Calculated properties

| Compound | System | Theory | Remark | ⟨ε_∞⟩ |
|---|---|---|---|---|
| HfO2:(Ba,Mo) in the polar Pca2₁ phase, on 6.25% and 6.25% of cation sites respectively | zero stress, one Hf28Ba2Mo2O64 special quasirandom structure (SQS) | r2SCAN | not checked against measurements | 4.86 |
| Ce-substituted ZrO2 with the tetragonal P42/nmc structure and an Ce cation fraction of 9.38% | zero stress, one Zr29Ce3O64 special quasirandom structure (SQS) | PBEsol | not checked against measurements | 5.83 |
| polar orthorhombic (Pca21) HfO2 with 12.5% Si on the cation sites, the dopants filling adjacent cation planes in turn, normal to the a axis | Hf28Si4O64 cell at its equilibrium lattice parameters | PBEsol | not checked against measurements | 5.00 |
| monoclinic P21/c Hf0.75Zr0.25O2 with 6.25% cation-site Sc doping and 1.56% of O sites vacant for charge compensation | zero stress, one Hf23Zr7Sc2O63 special quasirandom structure (SQS) | r²SCAN+rVV10 | not checked against measurements | 4.61 |
| tetragonal (P42/nmc) ZrO2 with Al on 6.25% of the cation sites and Ta on 6.25% of the cation sites | clamped to the polar phase's (001) plane at 0% biaxial strain, in its own lowest orientation, one quasi-random Zr28Al2Ta2O64 cell | r2SCAN | not checked against measurements; the tetragonal cell is distorted, and is tetragonal only on average | 4.94 |
| tetragonal Hf0.5Zr0.5O2 (P42/nmc) whose cation sites are 6.25% La and 6.25% Al and whose O sites are 3.12% vacant for charge compensation | zero stress, one Hf14Zr14La2Al2O62 special quasirandom structure (SQS) | r2SCAN | not checked against measurements; the tetragonal cell is distorted, and is tetragonal only on average | 4.73 |
| lanthanum-doped tetragonal ZrO2 (space group P42/nmc) with La on 6.25% of its cation sites and compensating vacancies on 1.56% of its O sites | epitaxially strained to the (111) plane of the polar phase at -2% biaxial strain, in its own lowest-energy orientation, single Zr30La2O63 SQS | PBEsol | not checked against measurements | 5.50 |
| P21/c-phase ZrO2 with 6.25% of cation sites Y, 6.25% of cation sites Gd and 3.12% of O sites vacant to compensate charge | zero stress, one Zr28Y2Gd2O62 special quasirandom structure (SQS) | LDA | not checked against measurements | 5.12 |
| polar orthorhombic (Pca21) ZrO2 with Gd on 12.5% of the cation sites and compensating vacancies on 3.12% of the O sites | (111) film at +2% biaxial strain, one quasi-random Zr28Gd4O62 cell | PBEsol | not checked against measurements; the polar phase is strongly distorted; a more distorted form of the stress-free polar phase is lower | 5.30 |
| monoclinic P21/c HfO2 with 12.5% cation-site Nd doping and 3.12% of O sites vacant for charge compensation | zero stress, one Hf28Nd4O62 special quasirandom structure (SQS) | HSE06 | not checked against measurements | 4.19 |
| Si-doped polar orthorhombic ZrO2 (Pca2₁) with Si on 6.25% of cation sites | zero stress, one Zr30Si2O64 special quasirandom structure (SQS) | r2SCAN | not checked against measurements; the polar phase is strongly distorted | 4.89 |
| polar o-Hf0.5Zr0.5O2 with 9.38% of the cations replaced by Mg and 4.69% of the O sites left vacant as compensation | zero stress, one Zr15Hf14Mg3O61 special quasirandom structure (SQS) | PBEsol | not checked against measurements | 5.10 |
| Ti-substituted HfO2 with the tetragonal P42/nmc structure and an Ti cation fraction of 6.25% | epitaxially strained to the (111) plane of the polar phase at -2% biaxial strain, in its own lowest-energy orientation, single Hf30Ti2O64 SQS | PBEsol | not checked against measurements; the tetragonal cell is distorted, and is tetragonal only on average | 5.11 |
| HfO2:(Si,Sn) in the polar Pca2₁ phase, on 3.12% and 3.12% of cation sites respectively | zero stress, one Hf30SiSnO64 special quasirandom structure (SQS) | r²SCAN+rVV10 | not checked against measurements | 4.68 |
| scandium-doped tetragonal HfO2 (space group P42/nmc) with Sc on 12.5% of its cation sites and compensating vacancies on 3.12% of its O sites | epitaxially strained to the (111) plane of the polar phase at -2% biaxial strain, in its own lowest-energy orientation, single Hf28Sc4O62 SQS | LDA | not checked against measurements; the tetragonal cell is distorted, and is tetragonal only on average | 5.12 |
| tetragonal (P42/nmc) Hf0.5Zr0.5O2 with Zn on 3.12% of the cation sites and compensating vacancies on 1.56% of the O sites | clamped to the polar phase's (001) plane at 0% biaxial strain, in its own lowest orientation, one quasi-random Zr16Hf15ZnO63 cell | PBEsol | not checked against measurements | 5.30 |